SnSi$_{4}$Ge$_{2}$C (Cm, no. 8) / r2SCAN / lowest optical phonon at the zone centre (negative if imaginary): 41.57 cm⁻¹
Ba$_{2}$Nb$_{2}$O$_{7}$ (C2/m, no. 12) / PET-OMAD-S (machine-learned potential) / lowest optical phonon at the zone centre (negative if imaginary): 58.94 cm⁻¹
W$_{5}$VN$_{6}$ (P$\bar{6}$m2, no. 187) / PBEsol / lowest optical phonon at the zone centre (negative if imaginary): 55.47 cm⁻¹ / resistivity from phonons at 300 K (in the basal plane): 32.74 μΩ cm / resistivity from phonons at 300 K (along c): 37.42 μΩ cm / electron-phonon coupling constant λ: 1.359 / electrons' mean free path at 300 K: 2.228 nm
W2MoGeC4 (P3m1) / r2SCAN / lowest optical phonon at the zone centre (negative if imaginary): 56.95 cm⁻¹